Task: estimate the DFT-HSE06 result for wurtzite GaN with Hf on 6.25% of the cation sites and compensating vacancies on 2.08% of the cation sites (stress-free, one quasi-random Ga44Hf3N48 cell, single domain) (remark: the same calculation in r2SCAN+rVV10 missed its lab check).
Answer: piezoelectric strain coefficient d33 3.4 pm/V, piezoelectric strain coefficient d31 -1.5 pm/V, piezoelectric strain coefficient d15 -3.1 pm/V and d33,f of a substrate-clamped film along the c axis 2.56 pm/V

Q: What does r2SCAN ΔSCF on HSE06 geometries give for an N atom (bonded to 3 Si at 1.74 to 1.79 Å; 2.6 Å from the defect's centre; 0.3 Å into the amorphous Si4O5N2 from the interface) at an O vacancy (charge 0; 2.7 Å into the amorphous Si4O5N2 from the interface) in a stack of Si4O5N2/Si(001) stack (remark: atoms' shifts narrowly missed their lab check; one small model of the interface)?
A: The N 1s binding energy shift relative to the average inside the defect-free amorphous Si4O5N2 is -0.69 eV.

Q: What does DFT-PBEsol give for cleavage through a sheet of Ge on Fe sites in the (110) plane of Fe (Im-3m) (4.55 Ge per nm² or 1 per 4 primitive cells of the plane, neutral cell, cut between atomic planes 1.97 Å apart)?
A: The cohesive stress at a rigid separation of 2.2 Å is 6.03 GPa.

Q: What does r2SCAN+rVV10 give for zinc- and titanium-codoped wurtzite AlN, with 16.7% and 16.7% of cation sites occupied, respectively ((0001) film at -1% biaxial strain, one quasi-random Al32Zn8Ti8N48 cell, single domain)?
A: The clamped-ion e33 is -0.77 C m⁻², the ionic contribution to the piezoelectric coefficient e33 is 2.11 C m⁻² and the clamped-ion elastic stiffness constant c33 is 441 GPa.

Q: What does r2SCAN+rVV10 give for zinc- and hafnium-codoped wurtzite AlN, with 25% and 25% of cation sites occupied, respectively (stress-free, one quasi-random Al24Zn12Hf12N48 cell, uniform polarization reversal through the layered hexagonal structure) (remark: not checked against measurements)?
A: The ferroelectric switching barrier is 115.6 meV per formula unit, the energy of the switched state relative to the initial state, with the dopant sites unchanged is -7.0 meV per formula unit and the Ps along c (ΔP/2) is 110.7 μC cm⁻².

Task: estimate the r2SCAN molecular dynamics result for one impact of a neutral 5 eV Cl atom on fluorinated (-111) surface of monoclinic HfO2 with 18.3 fluorine atoms per square nanometer (incident along the normal, on a line that passes 1.14 Å from F 1.0 Å above the top and 1.30 Å from Hf 0.5 Å below the top, slab at 0 K) (remark: the total energy wasn't well conserved; one trajectory, not a mean).
Answer: end-of-run kinetic energy of the non-escaping atoms at t = 394 fs 1.92 eV, potential energy change at the end of the simulation (394 fs) 1.56 eV and time-integrated power lost through damping to the surrounding solid at the end of the 394 fs trajectory 1.54 eV

Task: estimate the rev-vdW-DF2 result for the bimolecular surface reaction of Zn(C2H5) and MoF5 adsorbates to Zn(C2H5)F and MoF4 adsorbates on the (110) face of molybdenum (remark: this method puts whole depositions too far uphill).
Answer: ΔE of reaction with adsorbates at infinite separation -0.21 eV

Task: estimate the DFT-r2SCAN result for an ordered substitutional alloy with Sn occupying 1/16 of the Si sites in Si (Fd-3m, no. 227) (neutral Si15Sn cell of symmetry F-43m, in tension along [111], other stresses relaxed).
Answer: transverse strain along [1-10] at 15% tensile strain -1.6 %, transverse strain along [1-10] at 17.5% tensile strain -1.8 %, transverse strain along [1-10] at 20% tensile strain -2.0 % and transverse strain along [1-10] at 22.5% tensile strain -2.1 %

Task: estimate the r2SCAN+rVV10 result for a Cl atom (in ClSi; bonded to Si) of the adsorbed product of the step O-H* + (O)2SiCl2* → (O)3SiCl* + HCl (earlier: SiCl4 binds at O-H and loses Cl as HCl, then the grafted group loses Cl as HCl to another O-H) on amorphous SiO2 with a surface OH density of 4.1 nm⁻² (coverage 0.69 per nm²) (remark: one small patch, and a learned potential made the glass; the surface is metastable, as it has a lower form; the product may have lower forms).
Answer: bond distance R(Cl–Si) 2.03 angstrom and height relative to the topmost heavy atom of the surface before adsorption 1.6 angstrom

Q: What does LAK on r2SCAN geometries give for an In atom (bonded to 6 O; 3.25 Å from the defect) at interstitial H (charge -1; as a hydroxyl; nearest metals Ga at 2.4 Å, Ga at 2.5 Å, Ga at 2.5 Å, Ga at 2.7 Å and In at 3.3 Å) in amorphous indium gallium zinc oxide with an atomic ratio of In:Ga:Zn = 1:3:2 (remark: such values missed their lab check, which had only other elements; a learned potential made the glass; it may ionize in a larger cell; metals trap two of the electrons, and in HSE06 such forms are almost never as stable as charge +1)?
A: The ¹¹⁵In C_Q is -266 MHz.

Q: What does LAK on r2SCAN geometries give for a Ga atom (bonded to 4 O; 3.25 Å from the defect) at an O vacancy holding two H (charge 0; as two H on metals; the missing O was bonded to 2 In, 1 Ga and 1 Zn; nearest metals Ga at 1.8 Å, In at 2.2 Å, In at 2.3 Å, Zn at 2.3 Å and In at 3.6 Å) in melt-quenched amorphous InGaZnO4 (quench rate 270 K/ps) (remark: such values missed their lab check; a learned potential made the glass)?
A: The ⁷¹Ga QCC (C_Q) is 16.4 MHz.

Q: What does r2SCAN+rVV10 give for the reaction Si-N + HBr → Si-Br + H-N of one molecule with one Si-N bond in Si36N22C28H54 model of a-SiCN:H at 39 at% H (at one 1.76 Å bond picked as typical, with the attacked Si bonded to 1 H, 1 N and 2 C, and the leaving N to 3 Si at angles of 106° and 117° to the bond, before the molecule comes) (remark: the glass is a bond-switching model)?
A: The Bader effective charge of the Si being attacked is 2.83 e and the atoms-in-molecules (AIM) net charge of the leaving nitrogen is -2.31 e.

Task: estimate the DD-RSH-CAM result for Co on Ga's site in zinc-blende GaAs (F-43m) (remark: this method missed its lab check).
Answer: most positive stable charge 0.00 e and lower end of the stable charge-state range -1 e

Q: What does DFT-r2SCAN give for an O atom (bonded to 1 In and 2 Ga; 3.72 Å from the defect) at interstitial H (charge +1; as a hydroxyl; nearest metals Zn at 2.5 Å, In at 2.6 Å, Ga at 2.7 Å, In at 2.8 Å and Zn at 2.9 Å) in amorphous indium gallium zinc oxide with an atomic ratio of In:Ga:Zn = 1:1:4 (remark: such values missed their lab check; a learned potential made the glass)?
A: The oxygen-17 quadrupolar coupling C_Q is 4.43 MHz and the electric field gradient asymmetry parameter is 0.42.

Task: estimate the HSE06 on r2SCAN+rVV10 geometries result for magnesium- and zirconium-codoped wurtzite GaN, with 8.33% and 8.33% of cation sites occupied, respectively ((0001) film at -2% biaxial strain, one quasi-random Ga40Mg4Zr4N48 cell) (remark: this method missed its lab check).
Answer: calculated energy gap (counting any defect levels) 3.17 eV

Q: What does optB88-vdW//rev-vdW-DF2 give for iPr-amd adsorbed on Ni/Si-terminated NiSi(010) (axes b < a < c) (iPr-amd: N,N'-diisopropylacetamidinate) (remark: the same calculation in rev-vdW-DF2 missed its lab check)?
A: The E_form (ref. CH4(g), NH3(g), H2(g)) is 4.27 eV.

Task: estimate the r2SCAN on r2SCAN+rVV10 geometries result for a surface Al atom (bonded to 3 O, and to N of the adsorbate; 0.3 Å above the adsorbate-free surface's top heavy atom; one of 3 alike) beside intact adsorbed Hf(NEtMe)4 on clean (0001) face of Al2O3 in the alpha phase (coverage 0.73 per nm²).
Answer: ground-state QTAIM charge of Al 2.46 e, Q_Bader of Al (final state, incl. core-hole charge) 2.92 e and max–min spread in initial-state Al 2p3/2 chemical shifts among like atoms 0.08 eV

Q: What does DFT-r2SCAN give for an O atom (bonded to 1 In and 3 Zn; 3.38 Å from the defect) at interstitial H (charge +1; as a hydroxyl; nearest metals Zn at 2.5 Å, Zn at 2.6 Å, In at 2.7 Å, In at 3.0 Å and Zn at 3.3 Å) in amorphous indium gallium zinc oxide with an atomic ratio of In:Ga:Zn = 5:1:6 (remark: not checked against measurements; a learned potential made the glass; without the cell's charged background, about 0.2 eV higher per unit of positive charge; with the core hole its sign may differ)?
A: The O 1s binding energy shift in the initial-state approximation, relative to the O mean in the pristine film is 0.00 eV and the defect-induced initial-state shift in the O 1s binding energy of the same atom is -0.09 eV.

Q: What does CCSD(T)//ωB97X-D3(BJ) give for the gas-phase ion-pair formation e⁻ + PH(NMe2) → PH⁻ + NMe2⁺ + e⁻ (remark: not checked against measurements; a ground state's spin is unsure; the ion is taken intact, though it has a lower isomer)?
A: The thermochemical reaction threshold ΔE(0 K) is 10.88 eV.

Q: What does harmonic transition-state theory on r2SCAN+rVV10//rev-vdW-DF2 give for the reaction SiClF* → SiF* + Cl* on Si-terminated PtSi(011) (axes b < a < c) (remark: the same calculation in rev-vdW-DF2 missed its lab check on barriers)?
A: The log10 kf(200 °C) in s⁻¹ is 7.2, the log10 kf(300 °C) in s⁻¹ is 8.1, the log10 kf(400 °C) in s⁻¹ is 8.8 and the log10 of the reverse rate constant in s⁻¹ at 300 °C, per site at unit coverages is 3.9.

Q: What does DFT-r2SCAN give for F on O's site in amorphous In-Ga-Zn oxide (In:Ga:Zn = 3:1:1) (charge -1, as a fluoride ion, with two electrons trapped near it, with F bonded to Ga at 1.98 Å, In at 2.17 Å, Zn at 2.33 Å) (remark: a learned potential made the glass; the ion has left its site, so it's more like an interstitial near a neutral vacancy; in a larger cell the conduction band may take its electrons)?
A: The harmonic wavenumber of the highest localised defect vibration (host immobilised) is 432 1/cm and the atoms-in-molecules (AIM) charge on that fluorine atom is -0.80 e.

Q: What does PBEsol on rescaled r2SCAN geometries give for fluorine in an interstitial position in TiSi (Pnma, no. 62) (most stable site, F next to 4 Ti and 4 Si, F taken from HF with release of H2) (remark: not checked against measurements)?
A: The solution energy E_sol excluding zero-point energy is 2.38 eV and the solution energy including r2SCAN zero-point energy is 2.33 eV.

Q: What does ωB97M-V//ωB97X-D3(BJ) give for gaseous ZnEt(NHtBu) (name: (tert-butylamido)(ethyl)zinc)?
A: The energy change on structural relaxation of the cation after vertical ionization is -0.21 eV.

Q: What does DFT-r2SCAN give for a single N-for-O substitution in amorphous-phase In2O3 (at an O site originally bonded to In at 2.09 Å, In at 2.14 Å, In at 2.17 Å) (remark: a learned potential made the glass; not checked against measurements, and a related check on crystals missed; a single hole may be bound too weakly; one site in one model)?
A: The donor ionization energy (+1/0) is -0.32 eV, the E_CBM - E(0/−1) is -0.17 eV, the E(+1/0) - E_VBM is 1.41 eV and the acceptor ionization energy (0/−1) is 1.26 eV.